Computed values

PBE0-D3(BJ)//ωB97X-D3(BJ) run on gas-phase dissociation SiH2(NMe3) → SiH(NMe3) + H (remark: not checked against measurements) finished: bond dissociation energy D_0 = 3.16 eV
r2SCAN-D4//ωB97X-D3(BJ) run on gas-phase dissociation Si(allyl)Cl3 → Si(allyl)Cl2 + Cl (remark: not checked against measurements) finished: bond dissociation energy D_0 = 4.65 eV
PBE0-D3(BJ)//ωB97X-D3(BJ) run on the gas-phase dissociation Si(vinyl)Cl2 → Si(vinyl)Cl + Cl (remark: not checked against measurements) finished: bond dissociation energy D_0 = 3.40 eV
B2GP-PLYP-D3(BJ)//ωB97X-D3(BJ) run on cleavage of the Co(CO)(OH2)–NO bond in gas-phase Co(CO)(NO)(OH2) (remark: not checked against measurements; spin-contaminated; an electronic state is unsure) finished: bond dissociation energy D_0 = 1.72 eV
ωB97M-V//ωB97X-D3(BJ) run on gas-phase dissociation BCl3(thf) → BCl2(thf) + Cl, thf: tetrahydrofuran (remark: not checked against measurements) finished: bond dissociation energy D_0 = 5.13 eV
PBE0-D3(BJ)//ωB97X-D3(BJ) run on gas-phase dissociation GaMe2(GeH3) → GaMe(GeH3) + CH3 (remark: not checked against measurements) finished: bond dissociation energy D_0 = 3.04 eV
ωB97M-V//ωB97X-D3(BJ) run on gas-phase dissociation AsHMe2 → AsHMe + CH3 (remark: not checked against measurements) finished: bond dissociation energy D_0 = 2.70 eV
ωB97M-V//ωB97X-D3(BJ) run on gas-phase dissociation InMe(OSiMe3) → InMe + OSiMe3 (remark: not checked against measurements) finished: bond dissociation energy D_0 = 2.64 eV